Sc-doped zinc-blende GaN (8.33% of cations replaced), unstressed, disorder represented by a single Ga44Sc4N48 quasirandom cell by DFT-PBEsol (remark: not checked against measurements) => total energy relative to the wurtzite structure 19.5 meV per formula unit
h-BN-like AlN with 25% Er substitution on the cation sublattice, layers constrained to be planar, unstressed, disorder represented by a single Al36Er12N48 quasirandom cell by r²SCAN+rVV10 (remark: not checked against measurements) => total energy relative to the wurtzite structure 226.0 meV per formula unit
B-doped zinc-blende AlN (8.33% of cations replaced), unstressed, disorder represented by a single Al44B4N48 quasirandom cell by r²SCAN+rVV10 (remark: not checked against measurements) => total energy relative to the wurtzite structure 39.5 meV per formula unit
cubic rocksalt (B1) GaN with calcium and niobium substituting 4.17% and 2.08% of the cations, respectively, unstressed, disorder represented by a single Ga45Ca2NbN48 quasirandom cell by DFT (LDA) (remark: the same calculation in r2SCAN+rVV10 missed its lab check) => total energy relative to the wurtzite structure 747.7 meV per formula unit
rock salt AlN with Sc on 8.33% of the cation sites, stress-free, one quasi-random Al44Sc4N48 cell by DFT-PBEsol (remark: the same calculation in r2SCAN+rVV10 missed its lab check) => total energy relative to the wurtzite structure 159.8 meV per formula unit
sphalerite-structure AlN:(Zn,Ta) with 16.7 at.% Zn and 8.33 at.% Ta relative to all cations, unstressed, disorder represented by a single Al36Zn8Ta4N48 quasirandom cell by HSE06 on r²SCAN+rVV10 geometries (remark: not checked against measurements) => total energy relative to the wurtzite structure 97.5 meV per formula unit
Ca-doped rocksalt GaN with 12.5% cation substitution and charge-compensating vacancies on 4.17% of the nitrogen sites, unstressed, disorder represented by a single Ga42Ca6N46 quasirandom cell by HSE06 on r²SCAN+rVV10 geometries (remark: the same calculation in r2SCAN+rVV10 missed its lab check) => total energy relative to the wurtzite structure 585.9 meV per formula unit
layered hexagonal (held flat) ZnO with uncompensated vacancies on 6.25% of the O sites, no external stress, supercell composition Zn48O45 by HSE06 on r²SCAN+rVV10 geometries (remark: not checked against measurements) => total energy relative to the wurtzite structure 137.5 meV per formula unit
h-BN-like GaN with 8.33% Dy substitution on the cation sublattice, layers constrained to be planar, unstressed, disorder represented by a single Ga44Dy4N48 quasirandom cell by DFT (LDA) (remark: not checked against measurements) => total energy relative to the wurtzite structure 410.1 meV per formula unit
zinc blende Zn0.67Mg0.33O with uncompensated vacancies on 6.25% of the O sites, stress-free, one quasi-random Zn32Mg16O45 cell by DFT-r2SCAN (remark: not checked against measurements) => total energy relative to the wurtzite structure 28.5 meV per formula unit
layered hexagonal (held flat) AlN with In on 25% of the cation sites, with the dopants filling adjacent basal planes in turn, stress-free, Al36In12N48 cell by DFT (LDA) (remark: not checked against measurements) => total energy relative to the wurtzite structure 354.3 meV per formula unit
layered hexagonal (held flat) Al0.75Sc0.25N with Ga on 50% of the cation sites, stress-free, one quasi-random Ga24Sc12Al12N48 cell by HSE06 on r²SCAN+rVV10 geometries (remark: not checked against measurements) => total energy relative to the wurtzite structure 240.1 meV per formula unit
rock salt Al0.75Sc0.25N with La on 2.08% of the cation sites, stress-free, one quasi-random Al35Sc12LaN48 cell by r²SCAN+rVV10 (remark: this method missed its lab check) => total energy relative to the wurtzite structure 218.3 meV per formula unit
cubic rocksalt (B1) ZnO with 50% magnesium substitution on the cation sublattice, unstressed, disorder represented by a single Zn24Mg24O48 quasirandom cell by r²SCAN+rVV10 (remark: this method missed its lab check) => total energy relative to the wurtzite structure -53.8 meV per formula unit
planar-constrained hexagonal h-AlN with 16.7% of the cations replaced by Ca and 16.7% by Ti, unstressed, disorder represented by a single Al32Ca8Ti8N48 quasirandom cell by DFT (LDA) (remark: not checked against measurements) => total energy relative to the wurtzite structure 115.3 meV per formula unit
h-BN-like GaN with 33.3% Yb substitution on the cation sublattice, layers constrained to be planar, unstressed, disorder represented by a single Ga32Yb16N48 quasirandom cell by r²SCAN+rVV10 (remark: not checked against measurements) => total energy relative to the wurtzite structure 238.7 meV per formula unit
zb-AlN:Ge with Ge on 18.8% of cation sites and compensating cation vacancies on 6.25%, unstressed, disorder represented by a single Al36Ge9N48 quasirandom cell by DFT-r2SCAN (remark: not checked against measurements) => total energy relative to the wurtzite structure 56.3 meV per formula unit
cubic rocksalt (B1) Al0.75Sc0.25N with 8.33% yttrium substitution on the cation sublattice, unstressed, disorder represented by a single Al32Sc12Y4N48 quasirandom cell by HSE06 on r²SCAN+rVV10 geometries (remark: the same calculation in r2SCAN+rVV10 missed its lab check) => total energy relative to the wurtzite structure 190.3 meV per formula unit
zinc-blende phase of AlN in which beryllium substitutes for 2.08% of the cations and oxygen for 2.08% of the anions, unstressed, disorder represented by a single Al47BeN47O quasirandom cell by HSE06 on r²SCAN+rVV10 geometries (remark: not checked against measurements) => total energy relative to the wurtzite structure 52.0 meV per formula unit
zinc blende AlN with Sc on 50% of the cation sites, stress-free, one quasi-random Al24Sc24N48 cell by HSE06 on r²SCAN+rVV10 geometries (remark: not checked against measurements) => total energy relative to the wurtzite structure 152.8 meV per formula unit
h-BN-like ZnO with 41.7% Cd substitution on the cation sublattice, layers constrained to be planar, unstressed, disorder represented by a single Zn28Cd20O48 quasirandom cell by HSE06 on r²SCAN+rVV10 geometries (remark: not checked against measurements) => total energy relative to the wurtzite structure 103.9 meV per formula unit
rock salt Al0.75Sc0.25N with Ge on 12.5% of the cation sites and compensating vacancies on 4.17% of the cation sites, stress-free, one quasi-random Al28Sc12Ge6N48 cell by DFT-r2SCAN (remark: the same calculation in r2SCAN+rVV10 missed its lab check) => total energy relative to the wurtzite structure 227.3 meV per formula unit
planar-constrained hexagonal h-ZnO with 25% of the cations replaced by Li and 25% by Sc, unstressed, disorder represented by a single Zn24Li12Sc12O48 quasirandom cell by HSE06 on r²SCAN+rVV10 geometries (remark: not checked against measurements) => total energy relative to the wurtzite structure 4.5 meV per formula unit
rock salt Al0.75Sc0.25N with Y on 4.17% of the cation sites, stress-free, one quasi-random Al34Sc12Y2N48 cell by DFT-PBEsol (remark: the same calculation in r2SCAN+rVV10 missed its lab check) => total energy relative to the wurtzite structure 106.7 meV per formula unit
cubic rocksalt (B1) AlN with 33.3% scandium substitution on the cation sublattice, unstressed, disorder represented by a single Al32Sc16N48 quasirandom cell by DFT (LDA) (remark: the same calculation in r2SCAN+rVV10 missed its lab check) => total energy relative to the wurtzite structure 16.3 meV per formula unit
Zn-doped rocksalt AlN with 12.5% cation substitution and charge-compensating vacancies on 4.17% of the nitrogen sites, unstressed, disorder represented by a single Al42Zn6N46 quasirandom cell by HSE06 on r²SCAN+rVV10 geometries (remark: the same calculation in r2SCAN+rVV10 missed its lab check) => total energy relative to the wurtzite structure 333.0 meV per formula unit
sphalerite-structure GaN:(Ca,Si) with 25 at.% Ca and 25 at.% Si relative to all cations, unstressed, disorder represented by a single Ga24Ca12Si12N48 quasirandom cell by DFT (LDA) (remark: not checked against measurements) => total energy relative to the wurtzite structure 74.5 meV per formula unit
O-doped layered hexagonal Al0.75Sc0.25N, held flat, with O on 6.25% of anion sites and 2.08% of cation sites vacant for compensation, unstressed, disorder represented by a single Al35Sc12N45O3 quasirandom cell by r²SCAN+rVV10 (remark: not checked against measurements) => total energy relative to the wurtzite structure 119.4 meV per formula unit
zinc blende Al0.75Sc0.25N with Zn on 2.08% of the cation sites and O on 2.08% of the anion sites, stress-free, one quasi-random Al35Sc12ZnN47O cell by r²SCAN+rVV10 (remark: not checked against measurements) => total energy relative to the wurtzite structure 99.2 meV per formula unit
zb-Al0.75Sc0.25N:Hf with Hf on 6.25% of cation sites and compensating cation vacancies on 2.08%, unstressed, disorder represented by a single Al32Sc12Hf3N48 quasirandom cell by HSE06 on r²SCAN+rVV10 geometries (remark: not checked against measurements) => total energy relative to the wurtzite structure 140.7 meV per formula unit
rock salt ZnO with uncompensated vacancies on 4.17% of the O sites, stress-free, Zn48O46 cell by HSE06 on r²SCAN+rVV10 geometries (remark: the same calculation in r2SCAN+rVV10 missed its lab check) => total energy relative to the wurtzite structure 279.6 meV per formula unit
layered hexagonal AlN (layers constrained to be planar) with 16.7% of the cations replaced by La atoms that fill adjacent basal planes one after another, no external stress, supercell composition Al40La8N48 by DFT-r2SCAN (remark: not checked against measurements) => total energy relative to the wurtzite structure 391.6 meV per formula unit